First-principles data

La2RhIn8 intermetallic [P4/mmm], after r2SCAN structural relaxation by GGA-PBEsol => average carrier speed at the Fermi level 7.03 ×10⁵ m/s
Sr2Bi3 intermetallic [Pnna], r²SCAN geometry, cell setting with c < b < a by r²SCAN (remark: without dispersion, so weakly bound layers or chains may lie too far apart) => average carrier speed at the Fermi level 6.94 ×10⁵ m/s
barium ruthenium phosphide (BaRu2P2) [I4/mmm], after r2SCAN structural relaxation by HSE06 => average carrier speed at the Fermi level 6.15 ×10⁵ m/s
L12 LaTl3, after r2SCAN structural relaxation by HSE06 => average carrier speed at the Fermi level 9.77 ×10⁵ m/s
LuNiSn4 [Cmmm], r2SCAN structure, axes a < c < b by r²SCAN with spin–orbit coupling => average carrier speed at the Fermi level 7.29 ×10⁵ m/s
YMg4Cu intermetallic [Cmmm], r2SCAN-optimized geometry with lattice parameters c < a < b by r²SCAN => average carrier speed at the Fermi level 5.30 ×10⁵ m/s
pyrite-type PdSb2, after r2SCAN structural relaxation by r²SCAN with spin–orbit coupling => average carrier speed at the Fermi level 4.95 ×10⁵ m/s
tetragonal H2Ti, after r2SCAN structural relaxation by r²SCAN => average carrier speed at the Fermi level 3.32 ×10⁵ m/s